Calculated properties

cubic AlAs4In3 (#215), Pd atom occupying an Al lattice site (Pd_Al) / r2SCAN+rVV10, against HSE06's band edges / position of the defect's donor level below E_CBM: 0.67 eV / acceptor ionisation energy (EA − EV): 0.63 eV / trap depth of the deepest defect level, relative to the nearest band edge: 0.40 eV / defect PL peak position: 0.50 eV / defect capture barrier Eb (classical): 0.48 eV
tetragonal AlInP2 (#115), Au atom occupying an In lattice site (Au_In) / r2SCAN, against HSE06's band edges / position of the defect's donor level below E_CBM: 1.91 eV / acceptor ionisation energy (EA − EV): 0.74 eV / trap depth of the deepest defect level, relative to the nearest band edge: 0.93 eV / defect PL peak position: 1.20 eV / defect capture barrier Eb (classical): 2.62 eV
dolomite-type B2O6SnSr, interstitial Te atom (Te_i) / r2SCAN, against HSE06's band edges / position of the defect's donor level below E_CBM: 3.17 eV / acceptor ionisation energy (EA − EV): 3.66 eV / trap depth of the deepest defect level, relative to the nearest band edge: 2.60 eV
hexagonal Ga2S3, As atom occupying a S lattice site (As_S) / r2SCAN, against HSE06's band edges / position of the defect's donor level below E_CBM: 1.92 eV / acceptor ionisation energy (EA − EV): 2.08 eV / trap depth of the deepest defect level, relative to the nearest band edge: 1.01 eV
bismutocolumbite (BiNbO4), Sn atom occupying a Bi lattice site (Sn_Bi) / r2SCAN, against HSE06's band edges / position of the defect's donor level below E_CBM: 2.12 eV / acceptor ionisation energy (EA − EV): 2.23 eV / trap depth of the deepest defect level, relative to the nearest band edge: 2.12 eV
Ba3Ga3NbSi2O14 (P321), interstitial Cu / r2SCAN, against HSE06's band edges / position of the defect's donor level below E_CBM: 0.80 eV / trap depth of the deepest defect level, relative to the nearest band edge: 2.27 eV / acceptor ionisation energy (EA − EV): 4.40 eV
ferroelectric orthorhombic O2Zr, vanadium atom occupying a Zr lattice site / r2SCAN, against HSE06's band edges / position of the defect's donor level below E_CBM: 3.26 eV / acceptor ionisation energy (EA − EV): 2.79 eV / trap depth of the deepest defect level, relative to the nearest band edge: 2.70 eV / defect PL peak position: 1.78 eV / defect capture barrier Eb (classical): 0.77 eV
orthorhombic N2OSi2 (#36), Ge atom occupying a Si lattice site (Ge_Si) / r2SCAN, against HSE06's band edges / position of the defect's donor level below E_CBM: 6.25 eV / acceptor ionisation energy (EA − EV): 5.27 eV / trap depth of the deepest defect level, relative to the nearest band edge: 1.33 eV
orthorhombic Bi24O41V2 (#16), Ni atom occupying a Bi lattice site (Ni_Bi) / r2SCAN, against HSE06's band edges / position of the defect's donor level below E_CBM: 2.28 eV / acceptor ionisation energy (EA − EV): 0.98 eV / trap depth of the deepest defect level, relative to the nearest band edge: 0.98 eV
tetragonal As4CdGe2Mg (#82), interstitial F atom (F_i) / r2SCAN+rVV10, against HSE06's band edges / position of the defect's donor level below E_CBM: 0.90 eV / acceptor ionisation energy (EA − EV): 0.22 eV / trap depth of the deepest defect level, relative to the nearest band edge: 0.22 eV
Bi2S3 (Pnma), interstitial N / r2SCAN+rVV10, against HSE06's band edges / position of the defect's donor level below E_CBM: 1.04 eV / acceptor ionisation energy (EA − EV): 1.21 eV / trap depth of the deepest defect level, relative to the nearest band edge: 0.94 eV
Zn2SnSiP4 (I-4), interstitial H / r2SCAN, against HSE06's band edges / position of the defect's donor level below E_CBM: 0.66 eV / trap depth of the deepest defect level, relative to the nearest band edge: 0.66 eV / acceptor ionisation energy (EA − EV): 1.29 eV / formation energy of interstitial H⁺ with the Fermi level at the valence band maximum: 0.68 eV
GeSe2 (Fdd2), interstitial Li / r2SCAN, against HSE06's band edges (remark: relaxed again to a volume 10% larger than its try's) / position of the defect's donor level below E_CBM: 0.62 eV / trap depth of the deepest defect level, relative to the nearest band edge: 0.62 eV
tetragonal TlInTe2 (I4/mcm), Te vacancy / r2SCAN+rVV10, against HSE06's band edges / position of the defect's donor level below E_CBM: 0.75 eV / acceptor ionisation energy (EA − EV): 0.72 eV / trap depth of the deepest defect level, relative to the nearest band edge: 0.22 eV
tetragonal BeCd3S4 (#121), Al atom occupying a Be lattice site (Al_Be) / a hydrogen-like model (on r2SCAN's band mass) (remark: a hydrogen-like estimate) / position of the defect's donor level below E_CBM: 0.04 eV / trap depth of the deepest defect level, relative to the nearest band edge: 0.04 eV
CdAsP (Pna21), interstitial Zn / r2SCAN, against HSE06's band edges / position of the defect's donor level below E_CBM: 1.22 eV / trap depth of the deepest defect level, relative to the nearest band edge: 0.61 eV
tetragonal AsNdO4 (#88), C atom occupying an As lattice site (C_As) / r2SCAN+rVV10, against HSE06's band edges (remark: 4f levels left out) / position of the defect's donor level below E_CBM: 4.56 eV
tetragonal Cd2P4SiSn (#82), Ge atom occupying a P lattice site (Ge_P) / r2SCAN, against HSE06's band edges / position of the defect's donor level below E_CBM: 1.74 eV / acceptor ionisation energy (EA − EV): 0.81 eV / trap depth of the deepest defect level, relative to the nearest band edge: 0.81 eV
monoclinic Lu2O4 (#12), interstitial Li atom (Li_i) / r2SCAN, against HSE06's band edges / position of the defect's donor level below E_CBM: 3.77 eV / acceptor ionisation energy (EA − EV): 2.61 eV / trap depth of the deepest defect level, relative to the nearest band edge: 2.66 eV
zircon-type AsO4Sc, C atom occupying an As lattice site (C_As) / r2SCAN+rVV10, against HSE06's band edges / position of the defect's donor level below E_CBM: 4.15 eV
rhombohedral Mg2SeTe (#160), interstitial Ag atom (Ag_i) / r2SCAN+rVV10, against HSE06's band edges / position of the defect's donor level below E_CBM: 0.19 eV / acceptor ionisation energy (EA − EV): 2.56 eV / trap depth of the deepest defect level, relative to the nearest band edge: 0.19 eV
wurtzite BeO (P63mc), interstitial N / r2SCAN, against HSE06's band edges / position of the defect's donor level below E_CBM: 6.86 eV / acceptor ionisation energy (EA − EV): 4.67 eV / trap depth of the deepest defect level, relative to the nearest band edge: 4.67 eV
orthorhombic GeO4Sr2 (#33), interstitial Fe atom (Fe_i) / r2SCAN, against HSE06's band edges / position of the defect's donor level below E_CBM: 1.32 eV / acceptor ionisation energy (EA − EV): 4.15 eV / trap depth of the deepest defect level, relative to the nearest band edge: 2.20 eV
α-PbO2-type O2Sn, Ni atom occupying a Sn lattice site (Ni_Sn) / r2SCAN, against HSE06's band edges / position of the defect's donor level below E_CBM: 2.14 eV / acceptor ionisation energy (EA − EV): 2.31 eV / trap depth of the deepest defect level, relative to the nearest band edge: 0.99 eV
Y3ScO6 (R-3), Y on Sc's site / r2SCAN, against HSE06's band edges / position of the defect's donor level below E_CBM: 5.69 eV / acceptor ionisation energy (EA − EV): 5.75 eV / trap depth of the deepest defect level, relative to the nearest band edge: 0.53 eV
rhombohedral Ga7Te10 (#155), As atom occupying a Te lattice site (As_Te) / r2SCAN+rVV10, against HSE06's band edges / position of the defect's donor level below E_CBM: 0.74 eV / acceptor ionisation energy (EA − EV): 0.93 eV / trap depth of the deepest defect level, relative to the nearest band edge: 0.74 eV / defect PL peak position: 0.66 eV / defect capture barrier Eb (classical): 0.42 eV
cubic O8SnZr3 (#215), interstitial Be atom (Be_i) / r2SCAN, against HSE06's band edges / position of the defect's donor level below E_CBM: 0.52 eV / trap depth of the deepest defect level, relative to the nearest band edge: 0.71 eV
MgSn2O5 (Cmcm), Sb on Sn's site / r2SCAN, against HSE06's band edges / position of the defect's donor level below E_CBM: 0.28 eV / trap depth of the deepest defect level, relative to the nearest band edge: 0.28 eV
tetragonal As4MgSi2Zn (#82), B atom occupying a Si lattice site (B_Si) / r2SCAN, against HSE06's band edges / position of the defect's donor level below E_CBM: 1.77 eV / trap depth of the deepest defect level, relative to the nearest band edge: 0.04 eV / acceptor ionisation energy (EA − EV): 0.04 eV
Ba2ErBiO6 (C2/m), Ti on Bi's site / r2SCAN, against HSE06's band edges (remark: 4f levels left out) / position of the defect's donor level below E_CBM: 2.43 eV / acceptor ionisation energy (EA − EV): 1.24 eV / trap depth of the deepest defect level, relative to the nearest band edge: 1.24 eV
monoclinic Ag2In2SSe3 (#5), Mg atom occupying an Ag lattice site (Mg_Ag) / a hydrogen-like model (on r2SCAN+rVV10's band mass) (remark: a hydrogen-like estimate) / position of the defect's donor level below E_CBM: 0.01 eV / trap depth of the deepest defect level, relative to the nearest band edge: 0.01 eV
monoclinic Ag2GeHgSe3Te (#8), interstitial Mg atom (Mg_i) / a hydrogen-like model (on r2SCAN+rVV10's band mass) (remark: a hydrogen-like estimate) / position of the defect's donor level below E_CBM: 0.01 eV / trap depth of the deepest defect level, relative to the nearest band edge: 0.02 eV